First-principles data

NH₂ adsorbate on the Al/Ru-terminated RuAl(110) facet; rev-vdW-DF2; closest N(ads)–Ru(surf) contact: 2.10 Å; intra-adsorbate N–H bond length: 1.02 Å
N2O adsorbed on Ru(0001) precovered with 4.9 C2H5 per nm², 1.02 nm² cell; rev-vdW-DF2 (remark: the layer has a lower arrangement that the search missed; the search may have missed a lower arrangement of the layer); closest N(ads)–Ru(surf) contact: 1.98 Å; closest O(ads)–Ru(surf) contact: 2.11 Å; intra-adsorbate N–N bond length: 1.38 Å; intra-adsorbate N–O bond length: 1.39 Å